According to PBEsol (partly with r2SCAN force constants) + T-matrix and Boltzmann transport, vanadium on the Al site in alpha-alumina (R-3c, rhombohedral) (q = +2, defect density 1×10²⁰ cm⁻³, without phonon-carrier scattering) (remark: the same calculation in r2SCAN missed its lab check on dopants that give free carriers; the defect's scattering is probably a little low) has a mean defect-induced phonon scattering rate at 2 THz of 0.58 ns⁻¹, a mean defect-induced phonon scattering rate at 3 THz of 3.8 ns⁻¹, a mean defect-induced phonon scattering rate at 4 THz of 20 ns⁻¹, a mean defect-induced phonon scattering rate at 6 THz of 190 ns⁻¹, a mean defect-induced phonon scattering rate at 8 THz of 150 ns⁻¹ and a mean defect-induced phonon scattering rate at 12 THz of 150 ns⁻¹. At the HSE06 (partly with r2SCAN force constants) + T-matrix and Boltzmann transport level, Er on In's site in bixbyite In2O3 (Ia-3) (C2-symmetric In site, charge +2, no free-carrier scattering, 1e20 defects/cm³) (remark: the same calculation in r2SCAN missed its lab check on dopants that give free carriers; the defect's scattering is probably a little low) shows a mean defect-induced phonon scattering rate at 0.5 THz of 0.058 ns⁻¹, a mean defect-induced phonon scattering rate at 1 THz of 0.92 ns⁻¹, a mean defect-induced phonon scattering rate at 1.5 THz of 5.0 ns⁻¹, a mean defect-induced phonon scattering rate at 2 THz of 21 ns⁻¹, a mean defect-induced phonon scattering rate at 3 THz of 100 ns⁻¹ and a mean defect-induced phonon scattering rate at 4 THz of 93 ns⁻¹.